We ran mBEEF on BaLaAu2As2 (P-3m1) (on the lattice of BaLaNi2As2) and found that its calculated band gap is 0.00 eV.